DFT results

Compound	Space group	Case	Theory	Remark	Result
gas-phase dissociation AlCl(NHtBu) → Al(NHtBu) + Cl	-	-	B2GP-PLYP-D3(BJ)//ωB97X-D3(BJ)	not checked against measurements	bond cleavage energy at 0 K 3.35 eV
β-silicon nitride	-	tantalum interstitial defect (Ta<sub>i</sub>), charge +1, spin 1, about S6 symmetry, nucleus: N with 3 Si at 1.76 to 1.77 Å and 1 Ta at 2.41 Å, 2.41 Å from the atom with the most spin, mean of 6 alike	HSE06 hybrid DFT	-	smallest-magnitude principal value of the ¹⁴N hyperfine tensor -0.33 MHz; ¹⁴N HFC principal value A<sub>ii</sub> (second largest in magnitude) -0.68 MHz; principal ¹⁴N hyperfine coupling constant of largest magnitude -1.05 MHz; part of the ¹⁴N hyperfine constant a<sub>iso</sub> due to core-electron spin polarization 0.15 MHz
F⁻ formation from gaseous SiOFBr by electron-induced ion-pair dissociation, leaving SiOBr⁺	-	-	r²SCAN-D4//ωB97X-D3(BJ)	not checked against measurements	thermochemical threshold at 0 K 11.81 eV
H replacing O in the Ti<sub>3</sub>AlC(001) / a-HfO<sub>2</sub> / Ti<sub>3</sub>AlC(001) stack	-	1.8 Å from the electrode's outer plane at interface 1, at a site bonded to 1 Al + 2 Hf, 7.2×10¹³ per cm²	GGA-PBEsol	one site in one model; not checked against measurements	E<sub>form</sub> (E<sub>F</sub> = electrode Fermi level, μ referenced to molecular H<sub>2</sub> and O<sub>2</sub>) 4.99 eV
the gas-phase dissociative ionization e⁻ + Ni(CO)3(N2) → Ni(CO)3⁺ + N2 + 2 e⁻	-	-	ωB97M-V//ωB97X-D3(BJ)	not checked against measurements; far from the other functionals; the double hybrid and the other functionals disagree	thermochemical threshold at 0 K 7.75 eV
IGZO (InGaZnO<sub>4</sub>)	P2/m	hydrogen–magnesium complex (H<sub>i</sub>–Mg<sub>Zn</sub>), Ga and Zn ordered in rows, charge +1	r2SCAN meta-GGA	such values missed their lab check	ΔE<sub>B</sub>(O 1s) w.r.t. perfect bulk (initial-state approx., 1 atom, 1.1 Å from defect center) 1.63 eV; ΔE<sub>B</sub>(O 1s) w.r.t. perfect bulk (initial-state approx., 1 atom, 1.8 Å from defect center) 0.11 eV; ΔE<sub>B</sub>(O 1s) w.r.t. perfect bulk (initial-state approx., 1 atom, 2.6 Å from defect center) 0.07 eV; ΔE<sub>B</sub>(O 1s) w.r.t. perfect bulk (initial-state approx., 1 atom, 2.7 Å from defect center) 0.08 eV; ΔE<sub>B</sub>(O 1s) w.r.t. perfect bulk (initial-state approx., 1 atom, 2.8 Å from defect center) 0.68 eV; ΔE<sub>B</sub>(O 1s) w.r.t. perfect bulk (initial-state approx., 1 atom, 2.9 Å from defect center) 0.34 eV
gaseous WO2I⁻	-	singlet, anion of: iododioxotungsten	r²SCAN-D4//ωB97X-D3(BJ)	-	singlet–triplet electronic energy gap (E<sub>T</sub> − E<sub>S</sub>) 0.20 eV
an O vacancy near the interface of amorphous Al2O3 on amorphous SiO2	-	1.2 Å into the amorphous Al2O3 from interface 2, at a site bonded to 2 Al	HSE06 hybrid DFT	one site in one model; this method missed its lab check	isotropic Al-27 hyperfine coupling constant of the atom with the largest spin density, charge state +1 458.5 MHz
SiH3(NMe2) adsorbed on Ru(0001), with a full layer of H in fcc hollows	-	coverage 0.99 per nm², intact	r²SCAN+rVV10	-	E<sub>def</sub>,surf 1.80 eV; adsorbate deformation energy 1.76 eV; E<sub>int</sub> between the deformed adsorbate and surface -4.24 eV; nonlocal correlation contribution to the adsorption energy (dispersion) -0.57 eV
copper (Cu)	Fm-3m	substitutional Ta on the Cu site at the 1/2⟨110⟩ edge dislocation, Burgers vector 1/2⟨110⟩, line along ⟨112⟩, glide plane (111), one defect per 8.7 Å of line	RPBE on PBEsol geometries	the same calculation in r2SCAN missed its lab check	segregation energy to the dislocation, sign chosen so that positive means attraction 0.21 eV
BCl<sub>3</sub>(ads) on TiN(111) with NH termination, one NH on every next nitrogen lattice site	-	coverage 1.08 per nm², intact	r²SCAN+rVV10	an idealized termination	shortest adsorbate–surface B–N distance 1.54 angstrom; d<sub>min</sub>(H···Cl) for N-H···Cl hydrogen bonds donated by the surface 2.23 angstrom; largest B-Cl bond length change upon adsorption 0.176 angstrom
amorphous Al2O3 with 7.2 OH per nm²	-	reaction CoCp(CO)2 → Co(CO)2* + C5H5* (CoCp(CO)2 = dicarbonyl(cyclopentadienyl)cobalt), 1.11 nm² cell	rev-vdW-DF2//r²SCAN+rVV10	not checked against measurements; one patch of a glass that a learned potential made; other bonds change too; the product is barely a minimum; the slab has a lower form	reaction energy from the separated reactants to the adsorbed products 1.53 eV
Co	P63/mmc	cleavage through a sheet of Nb on Co sites in the (0001) plane, 4.78 Nb per nm² or 1 per 4 primitive cells of the plane, neutral cell, cut between atomic planes 1.98 Å apart, with Nb on the relaxed surface after cleaving	GGA-PBEsol	-	Bader charge on Nb 0.90 e; d<sub>min</sub>(Nb-Co) 2.474 angstrom; vertical position of Nb with respect to the outermost host atom (positive outward) 0.28 angstrom; atomic magnetic moment of niobium 0.48 μ_B
reaction Rh(MeCp)(chd)* + H* → Rh(chd)* + MeCpH* on Rh(111)	-	MeCpH: 1-methylcyclopentadiene, chd: 1,3-cyclohexadiene	harmonic transition-state theory on optB88-vdW//rev-vdW-DF2	the same calculation in rev-vdW-DF2 missed its lab check on barriers; the saddle is only one stage's, and another may be higher; DFT didn't follow the whole path; the saddle is mainly another motion than the bond's breaking	log10 of the forward rate constant in s⁻¹ at 200 °C, per site at unit coverages 2.7; log10 of the forward rate constant in s⁻¹ at 300 °C, per site at unit coverages 4.4; log10 of the forward rate constant in s⁻¹ at 400 °C, per site at unit coverages 5.6; log10 of the reverse rate constant in s⁻¹ at 300 °C, per site at unit coverages -8.2
Si(100)-(2×1), with one F on each dimer atom	-	etch step (*Si)SiF3 + HF(g) → *SiH + SiF4(g) (HF breaking the last Si-Si back bond; once the site has reacted with 2 F2; Ge in place of one of the site's Si neighbours), 1.18 nm² cell	r²SCAN+rVV10	this method missed its lab check on barriers	reaction barrier with respect to the adsorbed reactant 1.36 eV; TS energy relative to separated reactants 1.04 eV; activation energy of the reverse reaction, measured from the adsorbed products 2.81 eV; effective barrier including desorption, defined as the largest rise from any state to a later state 1.36 eV
isolated neutral K–Pb atom pair	-	lowest electronic state found, classical scattering by the repulsive part of the potential, by centre-of-mass energy	scalar-relativistic r²SCAN	not checked against measurements	σ<sub>MT</sub>(E = 100 eV) 5.03 Å²; σ<sub>MT</sub>(E = 300 eV) 3.01 Å²; σ<sub>MT</sub>(E = 1000 eV) 1.60 Å²; σ<sub>MT</sub>(E = 3000 eV) 0.823 Å²